Relaxed structures from a DFT study of the aqueous equilibrium [Au(C5H7O2)(H2O)3]²⁺ ⇌ [Au(C5H7O2)(OH)(H2O)2]⁺ + H⁺; ligand, in any protonation state: acetylacetonate

They can include metastable forms and fragments. Learned potentials proposed many of the starting structures.

A dissolved species (1 Au, 5 C, 12 H and 5 O atoms, charge +1, singlet), relaxed in B3LYP-D4 in a continuum of water:
23
pbc="F F F"
Au -0.023 1.297 0.774
C -1.616 -2.548 -0.04
C -0.564 -1.643 0.509
O 0.025 -1.885 1.562
C -0.221 -0.436 -0.342
C 1.115 -0.592 -1.078
C 1.2 0.07 -2.42
O 2.029 -1.237 -0.59
H -1.361 -2.82 -1.078
H -1.728 -3.445 0.582
H -2.566 -1.989 -0.087
H -1.021 -0.231 -1.061
H 0.816 1.1 -2.364
H 2.231 0.055 -2.795
H 0.542 -0.48 -3.115
O -1.086 2.314 -0.518
O 1.184 0.329 2.152
O 0.151 3.116 1.968
H -1.81 1.76 -0.853
H 1.011 0.652 3.056
H 0.887 -0.636 2.116
H 1.081 3.379 2.1
H -0.276 3.871 1.523

A dissolved species (1 Au, 5 C, 12 H and 5 O atoms, charge +1, singlet), relaxed in B3LYP-D4 in a continuum of water:
23
pbc="F F F"
Au 0.288 1.158 0.932
C -0.926 -2.257 1.286
C 0.1 -1.663 0.369
O 1.19 -2.172 0.166
C -0.309 -0.366 -0.338
C 0.293 -0.247 -1.725
C -0.633 -0.534 -2.86
O 1.481 0.017 -1.899
H -1.749 -2.651 0.664
H -0.491 -3.068 1.883
H -1.36 -1.48 1.933
H -1.4 -0.292 -0.383
H -1.429 0.231 -2.862
H -0.095 -0.533 -3.816
H -1.131 -1.503 -2.691
O -1.547 1.392 1.577
O 2.269 0.913 0.372
O 0.894 2.73 2.321
H -2.155 1.377 0.819
H 2.22 0.554 -0.572
H 2.735 1.769 0.335
H 1.603 3.297 1.965
H 0.152 3.328 2.524

A dissolved species (1 Au, 5 C, 12 H and 5 O atoms, charge +1, singlet), relaxed in B3LYP-D4 in a continuum of water:
23
pbc="F F F"
Au 0.818 -1.455 -0.064
C -2.224 0.557 -0.541
C -0.906 0.542 -1.253
O -0.811 0.539 -2.47
C 0.385 0.539 -0.422
C 0.325 1.403 0.828
C 0.809 2.805 0.65
O -0.121 1.002 1.9
H -2.24 -0.186 0.27
H -2.358 1.547 -0.07
H -3.042 0.379 -1.25
H 1.199 0.887 -1.067
H 1.894 2.773 0.452
H 0.34 3.251 -0.243
H 0.6 3.406 1.544
O -0.274 -1.53 1.689
O 1.947 -1.51 -1.666
O 1.39 -3.533 0.296
H -1.17 -1.884 1.535
H -0.378 -0.559 1.96
H 1.578 -0.92 -2.345
H 0.719 -4.027 0.8
H 1.52 -4.026 -0.534

A dissolved species (1 Au, 5 C, 12 H and 5 O atoms, charge +1, singlet), relaxed in B3LYP-D4 in a continuum of water:
23
pbc="F F F"
Au 0.975 -1.368 -0.401
C -0.591 2.337 -1.446
C -0.768 0.892 -1.113
O -1.512 0.149 -1.739
C 0.034 0.391 0.099
C -0.872 0.183 1.32
C -0.805 1.254 2.357
O -1.612 -0.788 1.416
H -0.795 2.945 -0.55
H 0.468 2.508 -1.707
H -1.245 2.633 -2.276
H 0.812 1.121 0.345
H 0.215 1.268 2.78
H -0.959 2.236 1.88
H -1.546 1.083 3.148
O -0.881 -2.257 -0.68
O 2.768 -0.612 -0.166
O 1.958 -3.225 -1.004
H -1.334 -1.659 -1.328
H -1.36 -2.04 0.165
H 2.713 0.268 0.24
H 2.859 -3.301 -0.641
H 1.48 -4.018 -0.699

A dissolved species with 12 outer waters (1 Au, 5 C, 36 H and 17 O atoms, charge +1, singlet), relaxed in B3LYP-D4 in a continuum of water:
59
pbc="F F F"
Au -0.587 1.315 -0.034
C -0.453 -1.936 -1.173
C -0.789 -0.78 -2.074
O -0.368 -0.713 -3.223
C -1.68 0.287 -1.48
C -2.29 1.309 -2.417
C -3.753 1.575 -2.229
O -1.643 1.885 -3.287
H -0.271 -2.841 -1.767
H 0.474 -1.687 -0.631
H -1.24 -2.105 -0.427
H -2.465 -0.204 -0.895
H -3.937 1.87 -1.183
H -4.101 2.355 -2.917
H -4.313 0.639 -2.393
O -2.19 1.517 1.091
O 1.147 1.052 -1.109
O 0.522 2.475 1.388
H -2.91 0.907 0.803
H 1.179 1.572 -1.984
H 1.942 1.291 -0.539
H 1.481 2.214 1.327
H 0.253 2.395 2.356
O 2.833 -1.183 1.128
H 3.008 -1.471 0.193
H 3.512 -1.623 1.661
O 1.044 2.215 -3.393
H 1.19 3.174 -3.376
H 0.064 2.099 -3.457
O -1.247 -3.8 1.737
H -1.277 -4.103 0.815
H -1.147 -4.609 2.263
O -4.169 -0.394 0.625
H -5.066 -0.103 0.846
H -3.916 -1.035 1.338
O 0.446 -1.668 2.489
H 1.234 -1.523 1.921
H -0.033 -2.439 2.123
O 2.914 1.5 0.749
H 3.812 1.904 0.665
H 3.025 0.549 1.002
O 3.495 -1.854 -1.416
H 2.908 -1.954 -2.207
H 4.171 -1.215 -1.688
O -1.492 0.045 3.316
H -1.774 0.567 2.524
H -0.74 -0.512 2.99
O 1.935 -2.218 -3.647
H 1.094 -1.709 -3.582
H 2.378 -1.872 -4.436
O -0.143 2.307 3.933
H -0.619 1.437 3.908
H 0.641 2.16 4.485
O -3.266 -2.025 2.633
H -2.688 -1.322 3.009
H -2.632 -2.689 2.287
O 5.397 2.614 0.523
H 5.551 3.318 1.173
H 5.55 3.039 -0.336
